First-principles data

According to r2SCAN+rVV10, the reaction N-H* + SiH3Cl → N-SiH3* + HCl (first ligand exchange) on β-Si3N4(0001) surface with 6.0 NH2/nm² and 6.0 NH/nm² (lateral cell size 1.50 nm²) has a newly formed Si–N bond distance in the final state of 1.71 Å.